Calculated properties

crystal & space group & case & theory & remark & result \\
\hline
ScAl7N8 & Cm & Pb_Al defect, chemically ordered alloy, 2a site, 4 N neighbors, mean bond length 1.91 Å & G₀W₀@r²SCAN + r²SCAN relaxation energies & spin-orbit coupling matters here, and is left out; a charge may not be stable; the host's gap may be too narrow; not converged with the cell's size; not checked against measurements & (-1/-2) defect level above the top of the valence band 5.56 eV \\
Al2SbAs & P-4m2 & K_Al defect, alloy with an ordered atomic arrangement & G₀W₀@r²SCAN + r²SCAN+rVV10 relaxation energies & spin-orbit coupling matters here, and is left out; not converged with the cell's size; not checked against measurements & (-1/-2) defect level above the top of the valence band 1.05 eV \\
Pb2ZrTiO6 & R3m & substitutional vanadium impurity at the lead site, Wyckoff 3a site, 9-fold coordinated by O, mean neighbour distance 2.77 Å & DFT-HSE06 & less sure for a partly filled d or f shell; a charge may not be stable; the host's gap is unsure; this method missed its lab check & (+3/+1) defect level above the top of the valence band 1.84 eV; (+3/+1) defect level below the bottom of the conduction band 2.08 eV; (+1/0) defect level above the top of the valence band 2.45 eV; (+1/0) defect level below the bottom of the conduction band 1.47 eV \\
Ga7AlAs8 & F-43m & Mg on Ga's site, an ordered alloy, on the 24g site with 4 As neighbours at a mean 2.46 Å & DD-RSH-CAM + a hydrogenic model with r²SCAN's band mass & spin-orbit coupling matters here, and is left out; this method missed its lab check & (0/-1) defect level above the top of the valence band 0.04 eV; (0/-1) defect level below the bottom of the conduction band 1.67 eV \\
Rh_i in amorphous ZnSnO3 & - & averaged over cells with only the lowest-energy site of each counted & DD-PBE0 on r²SCAN geometries & not checked against measurements; a learned potential made the glass; charge or spin leaves the guest in some cells; an electronic state is unsure; a charge between them is left out, as it didn't stay on the guest & (+3/-1) defect level above the top of the valence band 2.73 eV \\
Si2CN4 & Aea2 & Ta_i defect & r²SCAN with HSE06 band edges & a lower state may be missing; spin-orbit coupling matters here, and is left out; less sure for a partly filled d or f shell; an unsure finite-size correction; the carriers may be the host's own; a charge may not be stable; the host's gap may be too narrow & (-1/-3) defect level above the top of the valence band 5.23 eV; (-1/-3) defect level below the bottom of the conduction band 0.54 eV \\
4H-SiC & - & (F_i + C_Si) complex, at a hexagonal (h) Si lattice site, total spin moment 0 μB in the +1 charge state and 1 μB in the 0 charge state & DFT-HSE06 & one charge is never the lowest (negative U) & (+1/0) defect level above the top of the valence band 1.87 eV; (+1/0) defect level below the bottom of the conduction band 1.27 eV \\
ZrSiO4 & I41/amd & Ag_i defect & DD-RSH-CAM & a lower state may be missing; the carriers may be the host's own; less sure for a partly filled d or f shell; this method missed its lab check & (+3/+2) defect level above the top of the valence band 0.91 eV; (+3/+2) defect level below the bottom of the conduction band 7.09 eV; (+2/+1) defect level above the top of the valence band 2.14 eV; (+2/+1) defect level below the bottom of the conduction band 5.86 eV \\
2H-MoTe2 & - & O_i defect & r²SCAN+rVV10 with HSE06 band edges & a lower state may be missing; a charge may not be stable & (0/-1) defect level above the top of the valence band 1.19 eV; (0/-1) defect level below the bottom of the conduction band 0.00 eV \\
MgO & Fm-3m & Hg_Mg defect, spin magnetic moments of 2 and 1 μB in charge states +2 and +1, respectively & HISS & this method missed its lab check & (+2/+1) defect level above the top of the valence band 0.92 eV; (+2/+1) defect level below the bottom of the conduction band 6.89 eV \\
F on S's site in free-standing monolayer WS2 (2H) under 2% biaxial compression & - & - & r²SCAN+rVV10 & such values missed their lab check & (+1/0) defect level above the top of the valence band 1.06 eV; (+1/0) defect level below the bottom of the conduction band 1.04 eV; position of the +1/0 defect transition level relative to E_vac -4.80 eV; (0/-1) defect level above the top of the valence band 1.92 eV; (0/-1) defect level below the bottom of the conduction band 0.19 eV; position of the 0/-1 defect transition level relative to E_vac -3.94 eV \\
Dy2O3 & Ia-3 & interstitial Ag & DD-RSH-CAM & a lower state may be missing; the guest may have taken a host atom's site; the carriers may be the host's own; less sure for a partly filled d or f shell; the host's gap may be too wide; this method missed its lab check & (+1/-1) defect level above the top of the valence band 5.41 eV; (+1/-1) defect level below the bottom of the conduction band 1.32 eV \\
anatase TiO2 & - & Mg_Ti defect, spin magnetic moments of 2 and 1 μB in charge states +2 and +1, respectively & DFT-HSE06 & the same atoms are lower as another defect; the host itself traps this carrier about as well & (+2/+1) defect level above the top of the valence band 0.59 eV; (+2/+1) defect level below the bottom of the conduction band 3.08 eV \\
cubic La2O3 & - & Pd_La defect, Wyckoff 8a site, 6-fold coordinated by O, mean neighbour distance 2.45 Å & r²SCAN with HSE06 band edges & less sure for a partly filled d or f shell; r2SCAN misplaces the host's 4f levels; a charge may not be stable; the host's gap may be too narrow & (-2/-3) defect level above the top of the valence band 2.98 eV; (-2/-3) defect level below the bottom of the conduction band 1.94 eV \\
InGaZnO4 & P2/m & (W_In + Sn_In) complex, with cation order, pair on In (6×O, ⟨d⟩ = 2.19 Å) and In (6×O, ⟨d⟩ = 2.19 Å), m = 1 μB (q = +3), 2 μB (q = +2), metastable structure for q = +2 & DFT-HSE06 & the pair isn't bound at some charges & (+3/+2) defect level above the top of the valence band 2.40 eV; (+3/+2) defect level below the bottom of the conduction band 0.62 eV \\
monoclinic HfO2 & P21/c & F on O's site next to Nb on Hf's site, in its lowest form at each charge & DFT-r2SCAN & the pair may not be bound; its two charges lie on unlike sites or axes; not checked against measurements & (+2/+1) defect level above the top of the valence band 2.80 eV; pressure coefficient of the (+2/+1) charge transition level with respect to the valence band edge 13 meV/GPa; pressure derivative of the (+2/+1) level depth below the conduction-band minimum -8 meV/GPa \\